According to ωB97M-V//ωB97X-D3(BJ), the gas-phase dissociation TeBr4⁺ → TeBr3⁺ + Br (remark: not checked against measurements) has a dissociation energy at 0 K of 0.06 eV.

According to ωB97M-V//ωB97X-D3(BJ), the gas-phase dissociation GeCl2(NMe2)2⁻ → GeCl(NMe2)2⁻ + Cl (remark: not checked against measurements) has a dissociation energy at 0 K of 2.51 eV.

According to ωB97M-V//ωB97X-D3(BJ), the gas-phase dissociation BMe2(OAc)⁻ → BMe(OAc)⁻ + CH3 (remark: not checked against measurements; the ion is at best metastable; a dipole-bound anion wouldn't show in this basis) has a dissociation energy at 0 K of 2.47 eV.

At the ωB97M-V//ωB97X-D3(BJ) level, the gas-phase dissociation TaHF⁺ → TaH + F⁺ (remark: not checked against measurements; includes a large, rough spin-orbit shift; a ground state's spin is unsure) shows a dissociation energy at 0 K of 16.18 eV.

According to ωB97M-V//ωB97X-D3(BJ), the gas-phase dissociation SnBrI⁻ → SnBr⁻ + I (remark: not checked against measurements) has a dissociation energy at 0 K of 3.03 eV.

At the ωB97M-V//ωB97X-D3(BJ) level, the NCO⁻ + Sc(NCO)2 fragmentation channel of gas-phase Sc(NCO)3⁻ (remark: not checked against measurements) shows a dissociation energy at 0 K of 3.66 eV.

At the ωB97M-V//ωB97X-D3(BJ) level, the gas-phase dissociation SiF(OMe)2⁺ → Si(OMe)2 + F⁺ (remark: not checked against measurements) shows a dissociation energy at 0 K of 15.02 eV.

According to ωB97M-V//ωB97X-D3(BJ), the gas-phase dissociation n-C3F7I⁺ → CF2ICF2 + CF3⁺ (parent molecule: heptafluoro-1-iodopropane) (remark: not checked against measurements) has a dissociation energy at 0 K of 2.79 eV.

According to ωB97M-V//ωB97X-D3(BJ), the gas-phase dissociation SiCl2(NMe2)⁺ → SiCl2⁺ + NMe2 (remark: not checked against measurements) has a dissociation energy at 0 K of 5.18 eV.

At the ωB97M-V//ωB97X-D3(BJ) level, the gas-phase dissociation Zr(CH2SiMe3)Cl3⁻ → Zr(CH2SiMe3)Cl2⁻ + Cl (remark: not checked against measurements; a ground state's spin is unsure) shows a dissociation energy at 0 K of 5.24 eV.

At the ωB97M-V//ωB97X-D3(BJ) level, the gas-phase dissociation BiS⁺ → Bi⁺ + S (remark: not checked against measurements; an atom's spin-orbit lowering may be too small) shows a dissociation energy at 0 K of 2.67 eV.

At the ωB97M-V//ωB97X-D3(BJ) level, the gas-phase dissociation SiCl4(NHMe2)⁺ (in loosely held pieces) → SiCl4⁺ + HNMe2 (remark: not checked against measurements) shows a dissociation energy at 0 K of 3.54 eV.

According to ωB97M-V//ωB97X-D3(BJ), the gas-phase dissociation MgHCl⁻ → MgH⁻ + Cl (remark: not checked against measurements) has a dissociation energy at 0 K of 4.52 eV.

At the ωB97M-V//ωB97X-D3(BJ) level, the gas-phase dissociation Cu(hfac)(vtms)⁺ → Cu(vtms) + hfac⁺ (rearranged) (hfac: hexafluoroacetylacetonato, vtms: vinyltrimethylsilane) (remark: not checked against measurements; the double hybrid and the other functionals disagree) shows a dissociation energy at 0 K of 6.88 eV.

According to ωB97M-V//ωB97X-D3(BJ), the gas-phase dissociation Hf(NMe2)⁺ → Hf + NMe2⁺ (remark: not checked against measurements; an atom's spin-orbit lowering may be too small; a ground state's spin is unsure; the ion is taken intact, though it has a lower isomer) has a dissociation energy at 0 K of 6.80 eV.

According to ωB97M-V//ωB97X-D3(BJ), the fragmentation of gaseous BClI⁺ to BCl⁺ and a neutral I atom (remark: not checked against measurements) has a dissociation energy at 0 K of 4.70 eV.

At the ωB97M-V//ωB97X-D3(BJ) level, bond cleavage in isolated WCl5(OH)⁻ giving WCl5⁻ + OH (remark: not checked against measurements; far from the other functionals) shows a dissociation energy at 0 K of 3.31 eV.

According to ωB97M-V//ωB97X-D3(BJ), the gas-phase dissociation AlMe2(StBu)⁻ → AlMe2⁻ + StBu (remark: not checked against measurements) has a dissociation energy at 0 K of 3.18 eV.

According to ωB97M-V//ωB97X-D3(BJ), the gas-phase dissociation SF5Br⁺ → SF4Br⁺ (as loosely held pieces) + F (remark: not checked against measurements) has a dissociation energy at 0 K of 1.74 eV.

According to ωB97M-V//ωB97X-D3(BJ), the H⁻ + RuH2 dissociation channel of isolated RuH3⁻ (remark: not checked against measurements; a ground state's spin is unsure) has a dissociation energy at 0 K of 2.78 eV.

According to ωB97M-V//ωB97X-D3(BJ), the gas-phase dissociation SeMe(NCO)⁺ → SeMe⁺ + NCO (remark: not checked against measurements) has a dissociation energy at 0 K of 2.91 eV.

According to ωB97M-V//ωB97X-D3(BJ), the fragmentation of gaseous ReO2⁺ to ReO⁺ and a neutral O atom (remark: not checked against measurements; a ground state's spin is unsure) has a dissociation energy at 0 K of 5.82 eV.

At the ωB97M-V//ωB97X-D3(BJ) level, YO⁺ → O⁺ + Y (gas phase) (remark: not checked against measurements; an atom's spin-orbit lowering may be too small) shows a dissociation energy at 0 K of 14.71 eV.

According to ωB97M-V//ωB97X-D3(BJ), the gas-phase dissociation SnMeF⁻ → SnF + CH3⁻ (remark: not checked against measurements) has a dissociation energy at 0 K of 3.25 eV.